Compound	Symmetry	System	Functional	Remark	Result
SbTiO3	R3m	-	r²SCAN	-	E_f -2.22 eV/atom
BiSbTe2Se2	Cm, monoclinic	at 1.5 gigapascals	GGA-PBEsol	doubtful: the cells may differ in a second way, such as a distortion that only some of them made, so their differences needn't come from the stated change	calculated band gap 0.00 eV
Fe3SiTe2	P6_3/mmc, hexagonal	-	HSE	doubtful: it includes the strain energy of another functional's geometry	E_f -0.10 eV/atom
Ti2Co4GaAl	P4/mmm, tetragonal	-	r²SCAN	-	R(589 nm) 52.20 %; n(193 nm) 1.504